DFT results

- zincblende gallium bismide(1 1 0), 9.1 Å film: PBE+D3(BJ) ionisation energy 4.09 eV
- tetragonal GaAl2As3(1 0 0) (I-4m2, no. 119), 10.0 Å film: LDA ionisation energy 5.25 eV
- Ga2BAsSb2 (Imm2), (100) surface, 7.9 Å film: r2SCAN ionisation energy 4.57 eV
- beta-InGaO3(1 0 0), 12.7 Å film: PBEsol ionisation energy 6.74 eV
- Sc2SeTe2 (R-3m), sheet, 2 layers: optB88-vdW ionisation energy 5.24 eV
- orthorhombic tin(II) oxide (Pmn2_1, no. 31), 2D slab, 1 layer: PBE+D3(BJ) ionisation energy 5.39 eV; vs measured: SnO (P4/nmm): ionisation energy = 4.65 eV (film, p-type, measured in air, photoelectron spectroscopy in air)
- lonsdaleite elemental silicon(11-20), 9.6 Å film, hydrogen-capped: PW91 ionisation energy 4.84 eV
- rhombohedral PbCdS2(10-10) (R-3m, no. 166), 5.8 Å film: SCAN ionisation energy 5.24 eV
- Ge5Si (Imm2), (100) surface, 6.1 Å film, hydrogen-capped: PBE0@PBE ionisation energy 5.40 eV
- orthorhombic caesium triiodide(0 0 1) (Pnma, no. 62), 10.5 Å film: HSE06 ionisation energy 6.75 eV
- InAlO3 (R3m), (11-20) surface, 11.4 Å film: HSE06@PBE ionisation energy 7.66 eV
- cubic zirconium oxide sulfide(0 0 1), 5.7 Å film: LDA ionisation energy 5.69 eV
- Ga3Al2P5 (R3m), (11-20) surface, 7.7 Å film: r2SCAN ionisation energy 5.77 eV
- Bi2Sb2S3Te3, sheet: r2SCAN (remark: doubtful) ionisation energy 6.25 eV
- Pb3STe2 (I4/mmm), (100) surface, 4.5 Å film: PBE ionisation energy 4.70 eV
- galena (PbS) (Fm-3m), (001) surface, 9.0 Å film: PBE ionisation energy 4.51 eV; vs measured: PbS (Fm-3m): ionisation energy = 5 eV (photoemission threshold)
- 4H-germanium(0001) (P6_3/mmc, no. 194), 6.7 Å film, hydrogen-capped: PBE ionisation energy 4.64 eV
- PbSnSe2 (R-3m), (11-20) surface, 4.3 Å film: r2SCAN ionisation energy 4.83 eV
- rhombohedral ordered GaTe0.5Se0.5 (R3m, no. 160), 2D slab, 3 layers: r2SCAN (remark: doubtful) ionisation energy 4.61 eV
- SrTe, (001) film, about 13 Å thick, with Sn for the outermost Sr: HSE06@PBE ionisation energy 4.99 eV
- cubic SrF2 (Fm-3m), (111) surface, 16.9 Å film: PBEsol+D3(BJ) ionisation energy 7.71 eV; vs measured: SrF2 (Fm-3m): ionisation energy = 10.96 eV (printed as work function, counted from valence band top)
- monoclinic Bi4Sb2STe8 (C2/m, no. 12), 2D slab, 2 layers: r2SCAN ionisation energy 5.16 eV
- monoclinic ScAl5N6(0 1 0) (C2/m, no. 12), 13.2 Å film: r2SCAN ionisation energy 4.85 eV
- WMoS2Te2, sheet, under +2.4% of biaxial strain in its plane: LDA ionisation energy 5.38 eV
- ordered AlSe0.5S0.5, 2D slab: LDA ionisation energy 6.08 eV
- wurtzite aluminium nitride(10-10) (P6_3mc, no. 186), 13.5 Å film: PBE ionisation energy 5.64 eV; vs measured: AlN (P63mc): ionisation energy = 9.5 eV (air-exposed epitaxial film, unchanged after sputter and anneal, synchrotron ARUPS)
- CdZnS2, (11-20) film, about 8 Å thick (on the ordered crystal's own axes), with Te for the outermost S: PBE+D3(BJ) ionisation energy 5.76 eV
- CaF2, (111) film, about 9 Å thick, with Cl for the outermost F: r2SCAN ionisation energy 8.96 eV
- rhombohedral diindium trisulfide (R-3m, no. 166), 2D slab, 3 layers: r2SCAN+D4 ionisation energy 7.01 eV
- trigonal ordered Si0.5Ge0.25Sn0.25(11-20) (P3m1, no. 156), 6.1 Å film, hydrogen-capped: PBE ionisation energy 4.84 eV
- orthorhombic MgSiN2 (Pna21), (100) surface, 13.2 Å film: PBE0@PBE ionisation energy 6.13 eV
- CdI2-type platinum(IV) selenide, 2D slab, 1 layer: r2SCAN ionisation energy 5.95 eV